Simulation summary

## SO3 (P21/c), Sb substituting for S, 1 in 8
r²SCAN+D3(BJ) results
unit-cell parameter a: 5.972 Å
b-axis lattice constant: 4.124 Å
lattice constant c: 9.061 Å
average bond length at the dopant site (2 nearest neighbors): 1.848 Å
relative change in volume per atom: 1.524 %

## (100)-oriented monoclinic ordered Si0.5Sn0.5 surface (C2), H-terminated 13.2 Å slab
r²SCAN+rVV10 results
E_vac − E_VBM: 4.80 eV

## trigonal SrBeAsH (P3m1)
HSE06 hybrid DFT results
heat of formation: -0.82 eV/atom

## (100)-oriented tetragonal Zr2Ni2Sn surface (P42/mnm), 14.0 Å thick
r²SCAN+rVV10 results
work function φ: 3.70 eV